We ran r²SCAN+rVV10 on Cu₂HgSnTe₂S₂ (Fmm2) and found that its elastic constant (C11) is 102 GPa, its elastic constant (C12) is 30.5 GPa, its elastic constant (C13) is 49.3 GPa, its elastic constant (C22) is 90.8 GPa, its elastic constant (C23) is 52.3 GPa and its elastic constant (C33) is 79.1 GPa.